Relaxed structures from a DFT study of a free-standing 0.75 nm thick (100) film of OsAl (Pm-3m); 5 atomic layers, both faces Al-terminated

They can include metastable forms, forms that only their symmetry keeps from distorting, and reference structures, such as a clean host or a free molecule. Many lattices were held, and may come from another functional.

A film (3 Al and 2 Os atoms), relaxed in PBEsol:
5
Lattice="2.9976 0 0 0 2.9976 0 0 0 21" pbc="T T F"
Al 0 0 7.674
Os 1.499 1.499 8.954
Al 0 0 10.5
Os 1.499 1.499 12.046
Al 0 0 13.326

A film (3 Al and 2 Os atoms), relaxed in r2SCAN:
5
Lattice="2.9976 0 0 0 2.9976 0 0 0 21" pbc="T T F"
Al 0 0 7.691
Os 1.499 1.499 8.945
Al 0 0 10.5
Os 1.499 1.499 12.055
Al 0 0 13.309
